formula & space group & case & theory & remark & result \\
\hline
monoclinic hafnium(IV) oxide & - & Si(Hf)-N(i), defect charge of +3 & r²SCAN & such values missed their lab check & O 1s XPS binding energy shift from the pristine host (initial-state approximation, one atom 3.5 Å away from the defect center) 0.72 eV; O 1s XPS binding energy shift from the pristine host (initial-state approximation, one atom 3.9 Å away from the defect center) 0.49 eV \\
alpha-quartz silicon(IV) oxide & P3_221 & Al(Si)-Vac(O), defect charge of +1 & r²SCAN & such values missed their lab check; an unsure alignment & O 1s XPS binding energy shift from the pristine host (initial-state approximation, one atom 5.1 Å away from the defect center) 0.54 eV; initial-state Si 2p BE shift vs. pristine bulk (one atom at 5.2 Å from the defect center, lower-valued of 2 distinct environments there) 0.23 eV; initial-state ΔEB(Si 2p) w.r.t. perfect crystal (avg. of 2 atoms at r = 5.2 Å from defect center, higher-valued of 2 site types at this r) 1.70 eV; O 1s XPS binding energy shift from the pristine host (initial-state approximation, one atom 6.6 Å away from the defect center) 1.24 eV \\